First-principles data

formula & symmetry & system & experiment & theory & result \\
\hline
ZnH$_2$ & Pbcn & - & - & PBEsol & density 4.506 g/cm³; mean distance to the nearest neighbour 1.774 Å; lattice constant a 4.174 Å; lattice constant b 5.224 Å; lattice constant c 4.556 Å; mean distance from the Zn site to its 6 nearest neighbours 1.832 Å \\
VCoGe & P4$_2$/mmc & - & - & r2SCAN & density 7.222 g/cm³; mean distance to the nearest neighbour 2.390 Å \\
MnFeCo3Pt3 & P4mm & - & - & PBEsol & density 14.38 g/cm³; mean distance to the nearest neighbour 2.516 Å; lattice constant a 3.747 Å; lattice constant c 7.181 Å; mean distance from the Pt site to its 12 nearest neighbours 2.672 Å \\
MoCo$_2$Pt & P4/mmm & - & - & r2SCAN & density 13.13 g/cm³; mean distance to the nearest neighbour 2.612 Å; lattice constant a 3.795 Å; lattice constant c 3.591 Å; mean distance from the Mo site to its 12 nearest neighbours 2.636 Å \\
Sr4MgZn3 & Cmmm & - & - & r2SCAN & density 3.842 g/cm³; mean distance to the nearest neighbour 3.386 Å \\
NdZnIn3 & I4mm & - & - & PBEsol & density 7.694 g/cm³; mean distance to the nearest neighbour 2.774 Å; lattice constant a 4.528 Å; lattice constant c 11.67 Å; mean distance from the Zn site to its 5 nearest neighbours 2.664 Å \\
Y3TiN & Pm-3m & - & - & PBEsol & density 5.005 g/cm³; lattice constant a 4.777 Å \\
Zr$_2$NbNi$_4$Si$_4$ & Imm2 & - & - & r2SCAN & density 6.810 g/cm³; mean distance to the nearest neighbour 2.421 Å; lattice constant a 3.793 Å; lattice constant b 6.363 Å; lattice constant c 12.57 Å; mean distance from the Nb site to its 12 nearest neighbours 2.756 Å \\
IrPtNiSi$_3$ & Pmm2 & - & - & PBEsol & density 10.49 g/cm³; mean distance to the nearest neighbour 2.370 Å; lattice constant a 3.075 Å; lattice constant b 4.062 Å; lattice constant c 6.718 Å; mean distance from the Ir site to its 8 nearest neighbours 2.571 Å \\
Y$_2$Ru$_2$O$_7$ & Fd$\bar{3}$m & -1% uniaxial strain parallel to [001] & - & r2SCAN & density 6.251 g/cm³; mean distance to the nearest neighbour 2.054 Å; shortest distance from Y to its first shell of neighbours 2.197 Å; longest distance from Y to its first shell of neighbours 2.440 Å; mean transverse strain 0.302 % \\
PtAu$_2$InBi & P3m1 & - & - & r2SCAN & density 12.32 g/cm³; mean distance to the nearest neighbour 2.723 Å; lattice constant a 4.510 Å; lattice constant c 13.97 Å; mean distance from the Pt site to its first shell of neighbours 2.870 Å \\
HgMn$_6$Se$_7$ & I$\bar{4}$m2 & - & - & r2SCAN & density 4.862 g/cm³; mean distance to the nearest neighbour 2.569 Å; lattice constant a 4.220 Å; lattice constant c 41.54 Å; mean distance from the Se site to its 4 nearest neighbours 2.580 Å \\
MnCo2Sn & Fm-3m & +2% uniaxial strain along [110] & - & PBEsol & density 9.347 g/cm³; mean distance to the nearest neighbour 2.544 Å; shortest distance from Mn to its first shell of neighbours 2.542 Å; longest distance from Mn to its first shell of neighbours 2.583 Å; mean transverse strain -0.564 % \\
IrAl$_5$ & P4/mmm & - & - & r2SCAN & density 5.915 g/cm³; mean distance to the nearest neighbour 2.708 Å; lattice constant a 2.857 Å; lattice constant c 11.25 Å; mean distance from the Ir site to its 12 nearest neighbours 2.677 Å \\
CoIn$_2$S$_4$ & I$\bar{4}$ & - & CoIn2S4 (spinel, Fd-3m): density 4.62 g/cm³ (298 K) & PBEsol & density 4.334 g/cm³; mean distance to the nearest neighbour 2.307 Å; lattice constant a 5.381 Å; lattice constant c 11.03 Å; mean distance from the Co site to its 4 nearest neighbours 2.237 Å \\
In$_2$AlN$_3$ & I4/mmm & - & - & r2SCAN & density 7.277 g/cm³; mean distance to the nearest neighbour 2.133 Å; lattice constant a 3.187 Å; lattice constant c 13.42 Å; mean distance from the N site to its 6 nearest neighbours 2.249 Å \\
AgAsF$_4$ & Pmn2$_1$ & - & - & PBEsol & density 5.591 g/cm³; mean distance to the nearest neighbour 2.072 Å; lattice constant a 3.401 Å; lattice constant b 6.078 Å; lattice constant c 7.438 Å; mean distance from the As site to its 6 nearest neighbours 2.091 Å \\
Ga$_2$CuAgO$_4$ & P$\bar{6}$m2 & - & - & r2SCAN & density 6.767 g/cm³; mean distance to the nearest neighbour 1.955 Å; lattice constant a 2.982 Å; lattice constant c 11.94 Å; mean distance from the Ga site to its 6 nearest neighbours 1.995 Å \\
La$_2$Li$_2$HfZrPt$_4$ & C222 & - & - & r2SCAN & density 10.61 g/cm³; mean distance to the nearest neighbour 2.774 Å; lattice constant a 5.813 Å; lattice constant b 12.46 Å; lattice constant c 5.797 Å; mean distance from the Li site to its 4 nearest neighbours 2.672 Å \\
AlP & P6$_3$/mmc & - & AlP (F-43m): density 2.42 g/cm³ & PBEsol & density 2.479 g/cm³; mean distance to the nearest neighbour 2.345 Å; lattice constant a 4.062 Å; lattice constant c 5.432 Å; mean distance from the P site to its 5 nearest neighbours 2.494 Å \\
Au2Mg & P63/mmc & - & - & r2SCAN & density 13.32 g/cm³; mean distance to the nearest neighbour 2.719 Å; lattice constant a 4.606 Å; lattice constant c 5.678 Å; mean distance from the Mg site to its 11 nearest neighbours 2.886 Å \\
ScMnC2 & P4/nmm & - & - & PBEsol & density 5.118 g/cm³; mean distance to the nearest neighbour 1.768 Å; lattice constant a 3.288 Å; lattice constant c 7.438 Å; mean distance from the Mn site to its 4 nearest neighbours 2.056 Å \\
Pb$_3$Sn$_2$ZnS$_6$ & C2/m & - & - & PBEsol & density 6.585 g/cm³; mean distance to the nearest neighbour 2.673 Å; lattice constant a 17.83 Å; lattice constant b 4.080 Å; lattice constant c 8.153 Å; β of the conventional cell 108.3 ° \\
SrZnF4 & Cmcm & - & - & r2SCAN & density 4.486 g/cm³; mean distance to the nearest neighbour 2.084 Å; lattice constant a 4.117 Å; lattice constant b 14.89 Å; lattice constant c 5.531 Å; mean distance from the Zn site to its 6 nearest neighbours 2.014 Å \\